Computed values

r²SCAN+rVV10 predicts that one NO molecule on free-standing monolayer h-BN with a triangular nine-atom hole (six B and three N) whose 9 rim atoms each carry one H (in its physisorption well on the way out) has an out-of-plane distance of the mass center from the middle plane of the sheet of 1.46 Å, an in-plane distance from the molecule's centre of mass to the defect centre of 1.48 Å, an angle between the line from the molecule's N to its O and the normal that points away from the sheet of 45 degrees, a net molecular charge (Bader) of -0.05 e, a shortest distance from the molecule's N to the sheet's N of 2.79 Å and a minimum N(molecule)–H(membrane) separation of 2.54 Å.
r²SCAN+rVV10 gives one NH3 molecule on free-standing graphene with a six-atom hole (one ring) whose 6 rim atoms are replaced by O (at the transition state for passing through) an out-of-plane distance of the mass center from the middle plane of the sheet of 0.08 Å, an in-plane distance from the molecule's centre of mass to the defect centre of 0.00 Å, an acute angle between the line from the molecule's N to the mean of its H and the sheet's normal of 1 degrees, a net molecular charge (Bader) of -0.01 e, a minimum H(molecule)–O(membrane) separation of 1.94 Å and a longest N-H bond length in the molecule of 1.007 Å.
r²SCAN+rVV10 predicts that one H2 molecule on free-standing monolayer 1H-WS2 with two S vacancies, one in each face and as close as they can be (dissociated and chemisorbed) (remark: one such state, which may not be the lowest) has an out-of-plane distance of the mass center from the middle plane of the sheet of 0.00 Å, an in-plane distance from the molecule's centre of mass to the defect centre of 0.02 Å, a Bader charge of the molecule's atoms together of -0.82 e, a minimum H(molecule)–W(membrane) separation of 1.98 Å, a H-H distance between the molecule's formerly bonded atoms of 2.012 Å and a largest atomic shift in the 2D host lattice of 0.18 Å.
r²SCAN+rVV10 predicts that one NO molecule on a defect-free, unsupported hexagonal SiO2 bilayer membrane (in its physisorption well on the way in) has an out-of-plane distance of the mass center from the middle plane of the sheet of 4.37 Å, an angle between the line from the molecule's N to its O and the normal that points away from the sheet of 173 degrees, a net molecular charge (Bader) of -0.01 e, a shortest distance from the molecule's O to the sheet's O of 3.11 Å, a N-O bond length in the molecule of 1.158 Å and a largest atomic shift in the 2D host lattice of 0.04 Å.